First-principles data

At the transition-state theory on r²SCAN+rVV10 level, the reaction Cl* + H* → HCl(g) (recombinative desorption) at facing atoms of two dimer rows (Si-Cl and Si-H) on otherwise clean Si(001)-2×1 (2.36 nm² cell) (remark: this method missed its lab check on barriers; a spin crossing wasn't calculated; a state with two lone dangling bonds may have a lower, spin-polarized form; the products lie above the transition state) shows a log10[k(400 °C)/s⁻¹] of -3.4, a log10[k(600 °C)/s⁻¹] of 0.5, a log10[k(800 °C)/s⁻¹] of 3.0 and a log10[k(1000 °C)/s⁻¹] of 4.7.
According to transition-state theory on HSE06-D3(BJ)//r²SCAN+rVV10, the reaction O-Hf(NEtMe)3* + HCOOH → O-Hf(NEtMe)2(O2CH)* + HNEtMe (co-reactant's ligand exchange; following O-H* + Hf(NEtMe)4 → O-Hf(NEtMe)3* + HNEtMe; the grafted Hf is bonded to one O and one OH of the surface) on α-cristobalite SiO$_2$(101) with 4.9 single Si-OH groups per nm² (1.63 nm² surface cell) (remark: r2SCAN+rVV10 missed its lab check on barriers; a higher saddle may lie on the way; a lower path may exist; the saddle may be that of another motion) has a log10 of the rate constant in s⁻¹ from the adsorbed state at 300 °C of 7.8 and a log10 of the rate constant in s⁻¹ from the adsorbed state at 400 °C of 8.5.
According to transition-state theory on HSE06-D3(BJ)//r²SCAN+rVV10, the reaction CH3* + H* → CH4(g) (recombinative desorption) at the two atoms of one dimer (Si-CH3 and Ge-H) on otherwise H-covered Si(001)-2×1 (2.36 nm² cell) (remark: r2SCAN+rVV10 missed its lab check on barriers; a higher saddle may lie on the way; other bonds change too; the surface rearranged as it relaxed) has a log10[k(400 °C)/s⁻¹] of -5.4, a log10[k(600 °C)/s⁻¹] of -1.1, a log10[k(800 °C)/s⁻¹] of 1.7 and a log10[k(1000 °C)/s⁻¹] of 3.6.